Computed values

Crystal & Symmetry & System & Functional & Surface energy per unit area [J/m^2] \\
\hline
alpha-Zn2V2O7 & C2/c & (11-1) surface & r²SCAN & 0.55 \\